Computed values

Ca2YNi9 (space group R-3m, no. 166); r2SCAN; C11 203 GPa; C12 99.1 GPa; C13 74.8 GPa; C33 222 GPa; C44 56.5 GPa; C14 9.4 GPa